DFT results

DFT (r2SCAN) predicts that the Cr1 Rh2 (0 0 1) surface (I4/mmm, no. 139) (11.0 Å thick film) has a density of states within about 0.2 eV of the Fermi level of 1.113 states/eV per atom. hybrid DFT (HSE06) predicts that the (010) surface of Co2Pt2NiAl (C2/m) (3.7 Å film) (remark: doubtful: the cells may be in different spin or electronic states, so their differences needn't come from the stated change) has a density of states within about 0.2 eV of the Fermi level of 0.254 states/eV per atom, a spin polarisation near the Fermi level of 13.11 % and a largest spin moment on one atom of 2.321 μB.